Q: What does r²SCAN give for BaPaIr$_{2}$ (Fm$\bar{3}$m, #225)?
A: The net magnetic moment μ is 0.0 μB per atom.

Task: estimate the r²SCAN result for Cu$_{3}$ZnScS$_{4}$ (R3m, #160).
Answer: net magnetic moment μ 0.0 μB per atom

Q: What does r²SCAN give for KCuSc$_{2}$S$_{4}$ (R3m, #160)?
A: The net magnetic moment μ is 0.0 μB per atom.

Task: estimate the r²SCAN+D4 result for LaOBr (Cmcm).
Answer: net magnetic moment μ 0.0 μB per atom